Computed values

When B2 RuSi is calculated with DFT-r2SCAN, the density of states within about 0.4 eV of the Fermi level is 0.144 states/eV per atom, the shear modulus (Hill average) is 125.4 GPa, the Young's modulus (Hill average) is 327.9 GPa, the elastic constant C11 is 559.3 GPa, the elastic constant C12 is 145.4 GPa and the elastic constant C44 is 88.62 GPa.
When orthorhombic MgSe6Zn5 [Pmm2] is calculated with DFT-r2SCAN, the density is 4.899 g/cm³, the mean distance to the nearest neighbour is 2.462 Å, the lattice constant a is 4.035 Å, the lattice constant b is 12.13 Å, the lattice constant c is 5.711 Å and the mean distance from the Se site to its 4 nearest neighbours is 2.474 Å.
When tetragonal InN4ScY2 [P4/mmm] ((001) plane strained biaxially by +1.5%) is calculated with DFT-PBEsol, the volume is 13.5 Å³ per atom.
When AlClBr2 [P1] is calculated with PET-MAD-S 1.6+D3(BJ) (machine-learned potential), the lowest optical phonon at the zone centre (negative if imaginary) is 78.22 cm⁻¹.